Formula & Space group & System & Method & Remark & Result & observed \\
\hline
Bi1 Pd1(11$\bar{2}$0) surface & #194 & film 13.0 angstroms in thickness & DFT-PBE & - & mean distance to the nearest neighbour 2.818 Å; distance between the film's outermost nuclei 10.79 Å; shortest distance between two atoms 2.759 Å & - \\
Se1 Sn1 Te1 & - & sheet & revPBE & doubtful & ionization potential 5.47 eV & - \\
S1 Ti1(11$\bar{2}$0) surface & #187 & film 4.9 angstroms in thickness & DFT-PBE & - & work function 3.88 eV & - \\
As1 In2 P1 & #160 & - & hybrid DFT (HSE06) & - & calculated band gap 0.58 eV & - \\
WMoC & P21212 & neutral C vacancy (next to 4 Mo and 2 W), 24-atom cell & DFT-PBE & - & density of states within about 0.4 eV of the Fermi level 0.537 states/eV per atom & - \\
β-tin Si & I41/amd & (110) surface, 21.9 Å film & WC & - & work function 4.79 eV & Si (Fd-3m): work function 4.7 eV (single crystal, (110) face, clean reconstructed surface) \\
Ca1 Cl4 Mg1 & #12 & - & r²SCAN+rVV10 & - & energy of mixing from MgCl2 and CaCl2 in the P-3m1 structure 22.47 meV/atom & - \\
Au1 Mo1 & #166 & - & r²SCAN+rVV10 & - & density of states within about 0.4 eV of the Fermi level 1.328 states/eV per atom & - \\
Cd1 Mg1 O4 Zn2 & #38 & - & SevenNet-l3i5 (machine-learned potential) & - & formation energy -1.58 eV/atom & - \\
Cd3 Hg3 S2 Se4 & #156 & point defect V$_{\mathrm{Hg}}^{×}$ (site 1 of 3), 36-atom simulation cell & DFT (LDA) & doubtful: the moment doesn't fit the electron count, so bands are partly filled on this k-mesh & net spin moment of the cell 0.877 μB; largest spin moment on one atom 0.160 μB & - \\
Ir1 Ni3 Si4 & #6 & - & PET-OMat-S (machine-learned potential) & - & shear modulus (Hill average) 74.02 GPa; Young's modulus (Hill average) 194.8 GPa; Poisson's ratio (Hill average) 0.316 & - \\
C40 NbSi2 & P6222 & (0001) surface, 4.4 Å film & RPBE & doubtful: it includes the strain energy of another functional's geometry & surface energy 1.96 J/m2 & - \\